Calculated properties

Sr$_{2}$Ba$_{2}$P$_{2}$O [I4/mmm, No. 139]; r2SCAN+SOC (remark: The undoped crystal's own electrons and holes change the coefficient by 10 μV/K or more up to 10¹⁸ per cm³ at 900 K, and the second set's often at heavier doping and lower temperature too. Those values hang on the gap, and on giving electrons and holes the same relaxation time. r2SCAN usually makes a gap too narrow. HSE06 gives these bands a gap of 1.19 eV); intrinsic carrier concentration at 600 K: 6.4e+15 per cm³; intrinsic carrier concentration at 900 K: 2.7e+17 per cm³
Sr5Sb3F [I4/mcm]; HSE06+SOC; intrinsic carrier concentration at 600 K: 2.9e+15 per cm³; intrinsic carrier concentration at 900 K: 1.5e+17 per cm³
CdBeGe$_{2}$P$_{4}$ [I$\bar{4}$, No. 82]; HSE06+SOC; intrinsic carrier concentration at 900 K: 2e+15 per cm³
Bi$_{2}$Ba$_{5}$OTe [P4/mmm, No. 123]; r2SCAN+SOC (remark: The undoped crystal's own electrons and holes change the coefficient by 10 μV/K or more up to 10¹⁸ per cm³ at 600 K and up to 10¹⁹ at 900 K, and the second set's often at heavier doping and lower temperature too. Those values hang on the gap, and on giving electrons and holes the same relaxation time. r2SCAN usually makes a gap too narrow. HSE06 gives these bands a gap of 0.39 eV); intrinsic carrier concentration at room temperature: 3.1e+16 per cm³; intrinsic carrier concentration at 600 K: 1.1e+18 per cm³; intrinsic carrier concentration at 900 K: 5.6e+18 per cm³
ZnAl2B28 [P1]; r2SCAN+SOC (remark: The undoped crystal's own electrons and holes change the coefficient by 10 μV/K or more up to 10¹⁹ per cm³ at 900 K, and the second set's often at heavier doping and lower temperature too. Those values hang on the gap, and on giving electrons and holes the same relaxation time. r2SCAN usually makes a gap too narrow. HSE06 gives these bands a gap of 1.27 eV); intrinsic carrier concentration at 600 K: 6.6e+16 per cm³; intrinsic carrier concentration at 900 K: 1.9e+18 per cm³
ZnBaSi [P6$_{3}$/mmc, No. 194]; HSE06+SOC; intrinsic carrier concentration at room temperature: 4.3e+20 per cm³; intrinsic carrier concentration at 600 K: 4.6e+20 per cm³; intrinsic carrier concentration at 900 K: 5.2e+20 per cm³
InPt$_{5}$P [P4/mmm, No. 123]; HSE06+SOC; intrinsic carrier concentration at room temperature: 1.4e+21 per cm³; intrinsic carrier concentration at 600 K: 1.5e+21 per cm³; intrinsic carrier concentration at 900 K: 1.5e+21 per cm³
PbAgEr [P$\bar{6}$2m, No. 189]; hybrid DFT (HSE06); intrinsic carrier concentration at room temperature: 2.3e+20 per cm³; intrinsic carrier concentration at 600 K: 2.7e+20 per cm³; intrinsic carrier concentration at 900 K: 3.3e+20 per cm³